In the lab, unstrained BN (hexagonal, P63/mmc) shows a band gap of 6.4 eV (approximate). At the HSE06 level, BN in Fmm2 (+1% biaxial strain in the (010) plane) shows a calculated band gap of 4.6 eV.
At the LDA level, ordered Hf₀.₅Zr₀.₅C in I4₁/amd, No. 141 shows a volume of 12 Å³ per atom.